Computed values

## InGaZnO4 in the amorphous state, Ga atom (bonded to 4 O; 3.11 Å from the defect) at an O vacancy (charge +2; the missing O was bonded to 2 In and 1 Zn; nearest metals Zn at 2.1 Å, In at 2.2 Å, In at 2.4 Å, Ga at 3.1 Å and Ga at 3.4 Å)
r2SCAN results
remark: not checked against measurements; a learned potential made the glass; without the cell's charged background, about 0.2 eV higher per unit of positive charge; with the core hole its sign may differ
initial-state chemical shift of the Ga 1s binding energy from its mean in the defect-free film: 0.04 eV
initial-state Ga 1s core-level shift (CLS) from the same atom's binding energy in the pristine structure: 0.04 eV

## amorphous phase of In-Ga-Zn-O with 1:3:2 cation stoichiometry, Ga atom (bonded to 4 O; 3.99 Å from the defect) at an O vacancy holding two H (charge 0; as two H on metals; the missing O was bonded to 1 In, 1 Ga and 2 Zn; nearest metals Zn at 1.7 Å, Ga at 1.9 Å, Zn at 2.3 Å, In at 2.4 Å and Zn at 3.5 Å)
r2SCAN results
remark: not checked against measurements; a learned potential made the glass; with the core hole its sign may differ
initial-state chemical shift of the Ga 1s binding energy from its mean in the defect-free film: 0.41 eV
initial-state Ga 1s core-level shift (CLS) from the same atom's binding energy in the pristine structure: -0.01 eV

## amorphous In-Ga-Zn oxide (In:Ga:Zn = 1:1:2), Ga atom (bonded to 4 O; 3.16 Å from the defect) at interstitial H (charge +1; as a hydroxyl; nearest metals Ga at 2.4 Å, Zn at 2.6 Å, Zn at 2.8 Å, Ga at 2.8 Å and In at 3.0 Å)
r2SCAN results
remark: not checked against measurements; a learned potential made the glass; without the cell's charged background, about 0.2 eV higher per unit of positive charge; with the core hole its sign may differ
initial-state chemical shift of the Ga 1s binding energy from its mean in the defect-free film: -0.30 eV
initial-state Ga 1s core-level shift (CLS) from the same atom's binding energy in the pristine structure: 0.18 eV

## amorphous phase of In-Ga-Zn-O with 2:1:2 cation stoichiometry, Ga atom (bonded to 4 O; to 5 O without the defect; 2.93 Å from the defect) at interstitial H (charge +1; as a hydroxyl; nearest metals In at 2.5 Å, Ga at 2.7 Å, In at 2.7 Å, In at 2.9 Å and Ga at 2.9 Å)
r2SCAN results
remark: not checked against measurements; a learned potential made the glass; without the cell's charged background, about 0.2 eV higher per unit of positive charge; with the core hole its sign may differ
initial-state chemical shift of the Ga 1s binding energy from its mean in the defect-free film: 0.25 eV
initial-state Ga 1s core-level shift (CLS) from the same atom's binding energy in the pristine structure: -0.02 eV

## amorphous indium gallium oxide with an atomic In:Ga ratio of 1:1, Ga atom (neighbours O at 1.86, 1.86, 1.90, 1.91 and 2.13 Å; nearest metal In at 2.99 Å; 3.01 Å from the defect) at an O vacancy (charge +2; the missing O was bonded to 1 In and 2 Ga; nearest metals Ga at 1.7 Å, Ga at 1.8 Å, In at 2.1 Å, Ga at 3.0 Å and Ga at 3.2 Å)
r2SCAN results
remark: not checked against measurements; a learned potential made the glass; without the cell's charged background, about 0.2 eV higher per unit of positive charge; with the core hole its sign may differ
initial-state chemical shift of the Ga 1s binding energy from its mean in the defect-free film: -0.67 eV
initial-state Ga 1s core-level shift (CLS) from the same atom's binding energy in the pristine structure: -0.39 eV

## amorphous gallium zinc oxide with an atomic Ga:Zn ratio of 5:1, Ga atom (bonded to 5 O; 1.96 Å from the defect) at an O vacancy (charge +2; the missing O was bonded to 2 Ga and 1 Zn; nearest metals Ga at 2.0 Å, Zn at 2.4 Å, Ga at 2.9 Å, Ga at 3.0 Å and Ga at 3.1 Å)
r2SCAN results
remark: not checked against measurements; a learned potential made the glass; includes a lasting rearrangement of the glass; without the cell's charged background, about 0.2 eV higher per unit of positive charge; with the core hole its sign may differ
initial-state chemical shift of the Ga 1s binding energy from its mean in the defect-free film: 0.41 eV
initial-state Ga 1s core-level shift (CLS) from the same atom's binding energy in the pristine structure: 0.40 eV

## amorphous phase of In-Ga-Zn-O with 4:2:3 cation stoichiometry, Ga atom (bonded to 4 O; 2.49 Å from the defect) at interstitial H (charge -1; as H on metal; nearest metals Zn at 1.6 Å, Zn at 2.0 Å, Ga at 2.5 Å, In at 3.2 Å and In at 3.2 Å)
r2SCAN results
remark: not checked against measurements; a learned potential made the glass; usually not the lowest form at this charge; without the cell's charged background, about 0.2 eV higher per unit of positive charge; with the core hole its sign may differ
initial-state chemical shift of the Ga 1s binding energy from its mean in the defect-free film: -0.10 eV
initial-state Ga 1s core-level shift (CLS) from the same atom's binding energy in the pristine structure: -0.24 eV

## amorphous phase of In-Ga-Zn-O with 1:4:1 cation stoichiometry, Ga atom (bonded to 4 O; 3.14 Å from the defect) at an O vacancy (charge +2; the missing O was bonded to 2 In and 1 Ga; nearest metals Ga at 2.2 Å, In at 2.5 Å, In at 2.6 Å, Ga at 3.1 Å and In at 3.4 Å)
r2SCAN results
remark: not checked against measurements; a learned potential made the glass; without the cell's charged background, about 0.2 eV higher per unit of positive charge; with the core hole its sign may differ
initial-state chemical shift of the Ga 1s binding energy from its mean in the defect-free film: 0.15 eV
initial-state Ga 1s core-level shift (CLS) from the same atom's binding energy in the pristine structure: 0.42 eV

## amorphous Ga2O3, Ga atom (bonded to 5 O; 2.49 Å from the defect) at interstitial H (charge +1; as a hydroxyl; nearest metals Ga at 2.3 Å, Ga at 2.4 Å, Ga at 2.5 Å, Ga at 2.7 Å and Ga at 3.1 Å)
r2SCAN results
remark: not checked against measurements; a learned potential made the glass; without the cell's charged background, about 0.2 eV higher per unit of positive charge; with the core hole its sign may differ
initial-state chemical shift of the Ga 1s binding energy from its mean in the defect-free film: 0.04 eV
initial-state Ga 1s core-level shift (CLS) from the same atom's binding energy in the pristine structure: 0.16 eV

## amorphous phase of In-Ga-Zn-O with 1:2:1 cation stoichiometry, Ga atom (bonded to 5 O; 2.56 Å from the defect) at interstitial H (charge -1; as a hydroxyl; nearest metals Ga at 2.5 Å, Ga at 2.6 Å, Ga at 2.9 Å, Ga at 3.0 Å and Zn at 3.2 Å)
r2SCAN results
remark: not checked against measurements; a learned potential made the glass; metals trap two of the electrons, and in HSE06 such forms are almost never as stable as charge +1; without the cell's charged background, about 0.2 eV higher per unit of positive charge; with the core hole its sign may differ
initial-state chemical shift of the Ga 1s binding energy from its mean in the defect-free film: 0.18 eV
initial-state Ga 1s core-level shift (CLS) from the same atom's binding energy in the pristine structure: 0.04 eV

## amorphous phase of In-Ga-Zn-O with 3:2:1 cation stoichiometry, Ga atom (bonded to 4 O; 2.81 Å from the defect) at an O vacancy holding one H (charge -1; as H on metal; the missing O was bonded to 2 In and 1 Zn; nearest metals In at 2.0 Å, Zn at 2.3 Å, In at 2.5 Å, Ga at 2.8 Å and Ga at 3.4 Å)
r2SCAN results
remark: not checked against measurements; a learned potential made the glass; it may ionize in a larger cell; metals trap two of the electrons, and in HSE06 such forms are almost never as stable as charge +1; without the cell's charged background, about 0.2 eV higher per unit of positive charge; with the core hole its sign may differ
initial-state chemical shift of the Ga 1s binding energy from its mean in the defect-free film: 0.29 eV
initial-state Ga 1s core-level shift (CLS) from the same atom's binding energy in the pristine structure: 0.13 eV

## amorphous phase of In-Ga-Zn-O with 5:1:6 cation stoichiometry, Ga atom (bonded to 4 O; 2.83 Å from the defect) at interstitial H (charge -1; as H on metal; nearest metals Zn at 1.7 Å, Zn at 1.7 Å, Ga at 2.8 Å, Zn at 3.0 Å and In at 3.1 Å)
r2SCAN results
remark: not checked against measurements; a learned potential made the glass; usually not the lowest form at this charge; without the cell's charged background, about 0.2 eV higher per unit of positive charge; with the core hole its sign may differ
initial-state chemical shift of the Ga 1s binding energy from its mean in the defect-free film: -0.11 eV
initial-state Ga 1s core-level shift (CLS) from the same atom's binding energy in the pristine structure: -0.15 eV

## amorphous gallium zinc oxide with an atomic Ga:Zn ratio of 1:2, Ga atom (bonded to 4 O; 3.36 Å from the defect) at an O vacancy holding two H (charge +2; as one H on metal and a hydroxyl; the missing O was bonded to 1 Ga and 3 Zn; nearest metals Ga at 1.9 Å, Zn at 1.9 Å, Zn at 2.1 Å, Zn at 2.8 Å and Zn at 3.3 Å)
r2SCAN results
remark: not checked against measurements; a learned potential made the glass; without the cell's charged background, about 0.2 eV higher per unit of positive charge; with the core hole its sign may differ
initial-state chemical shift of the Ga 1s binding energy from its mean in the defect-free film: -0.27 eV
initial-state Ga 1s core-level shift (CLS) from the same atom's binding energy in the pristine structure: -0.02 eV

## amorphous In-Ga-Zn oxide (In:Ga:Zn = 1:3:6), Ga atom (neighbours O at 1.81, 1.84 and 1.85 Å; H at 1.73 Å; nearest metal Zn at 2.95 Å; 1.73 Å from the defect) at an O vacancy holding two H (charge +2; as one H on metal and a hydroxyl; the missing O was bonded to 1 In, 1 Ga and 2 Zn; nearest metals Ga at 1.9 Å, Zn at 2.0 Å, Zn at 2.2 Å, In at 3.1 Å and Ga at 3.5 Å)
r2SCAN results
remark: not checked against measurements; a learned potential made the glass; without the cell's charged background, about 0.2 eV higher per unit of positive charge; with the core hole its sign may differ
initial-state chemical shift of the Ga 1s binding energy from its mean in the defect-free film: 0.66 eV
initial-state Ga 1s core-level shift (CLS) from the same atom's binding energy in the pristine structure: 0.67 eV

## amorphous indium gallium oxide with an atomic In:Ga ratio of 3:1, Ga atom (bonded to 6 O; to 5 O without the defect; 3.97 Å from the defect) at an O vacancy holding one H (charge -1; as H on metal; the missing O was bonded to 3 In and 1 Ga; nearest metals In at 2.1 Å, Ga at 2.2 Å, In at 2.5 Å, In at 2.7 Å and In at 3.7 Å)
r2SCAN results
remark: not checked against measurements; a learned potential made the glass; it may ionize in a larger cell; metals trap two of the electrons, and in HSE06 such forms are almost never as stable as charge +1; without the cell's charged background, about 0.2 eV higher per unit of positive charge; with the core hole its sign may differ
initial-state chemical shift of the Ga 1s binding energy from its mean in the defect-free film: -0.50 eV
initial-state Ga 1s core-level shift (CLS) from the same atom's binding energy in the pristine structure: -0.54 eV